crystal & system & functional & remark & O K-edge absorption threshold (taken at a cross-section of 0.25 Mb) [eV] & center of gravity of the O K-edge absorption from 528 to 548 eV [eV] & energy of the 1st of 2 peaks in the oxygen K-edge X-ray absorption spectrum [eV] & O K-edge XAS peak position (peak 2 of 2) [eV] \\
\hline
amorphous InGaZnO4 & O atom (of a hydroxyl; neighbours Zn at 2.00 Å (which has 5 O), Zn at 2.07 Å (4 O), In at 2.16 Å (6 O); H at 0.994 Å; 0.99 Å from the defect) at interstitial H (charge +1; as a hydroxyl; nearest metals Zn at 2.3 Å, Zn at 2.4 Å, Zn at 2.5 Å, In at 2.5 Å and In at 2.7 Å), 1 eV broadening, energy scale calibrated to ZnO's measured peak & LAK with a full core hole on r²SCAN geometries & such values missed their lab check; a learned potential made the glass & 534.07 & 539.54 & 536.8 & 539.8 \\